DFT results

- Sr2AgGa2 (C2/m): r²SCAN (remark: metallic, and in good metals electrons carry most of the heat) bulk over shear modulus 1.53, longitudinal sound speed 3.09 km/s, transverse sound speed 1.83 km/s, mean sound speed 2.03 km/s, Debye temperature 200 K, minimum lattice thermal conductivity 0.41 W/(m K)
- NbCuGe2 (P4/nmm): r²SCAN (remark: metallic, and in good metals electrons carry most of the heat) bulk over shear modulus 1.77, longitudinal sound speed 5.70 km/s, transverse sound speed 3.24 km/s, mean sound speed 3.60 km/s, Debye temperature 433 K, minimum lattice thermal conductivity 1.1 W/(m K)